When CdIn$_{2}$GeN$_{4}$ in Pmn2$_{1}$ (carriers: electrons) is calculated with hybrid DFT (HSE06) (remark: or more), the smallest HSE06 direct gap between the first and second conduction bands near the band edge is 3 eV.